[GFN1-xTB (tight binding)] NbS3SeW (space group P3m1): bulk modulus = 54 GPa
[DFT-PBEsol] CdO (cadmium monoxide) (space group F-43m): bulk modulus = 107 GPa [lab value: CdO (Fm-3m): bulk modulus = 140 GPa]